formula & case & method & remark & log10 of the rate in s⁻¹ per unoccupied site for gas-phase reactant at 1 Torr crossing the barrier at 400 °C & log10 of the rate in s⁻¹ per unoccupied site for gas-phase reactant at 1 Torr crossing the barrier at 600 °C & log10 of the rate in s⁻¹ per unoccupied site for gas-phase reactant at 1 Torr crossing the barrier at 800 °C & log10 of the rate in s⁻¹ per unoccupied site for gas-phase reactant at 1 Torr crossing the barrier at 1000 °C & log10 of the surface reaction rate constant in s⁻¹, starting from the adsorbed state, at 400 °C & log10 of the surface reaction rate constant in s⁻¹, starting from the adsorbed state, at 600 °C \\
\hline
otherwise H-covered Si(001)-2×1 with unrebonded SB steps & reaction Si2H6(g) → SiH3* + SiH3* (dissociative adsorption) at two neighbouring atoms of a step's edge (bare Si and bare Si), 4.73 nm² cell & transition-state theory on r2SCAN+rVV10 & this method missed its lab check on barriers; a spin crossing wasn't calculated; its electronic state is in doubt & -1.2 & -0.5 & 0.0 & 0.4 & 6.7 & 7.9 \\